DFT results

| Formula | Symmetry | Method | Shortest interatomic distance d_min [Å] |
|---|---|---|---|
| CrP4 | C2/c | DFT-PBEsol | 2.204 |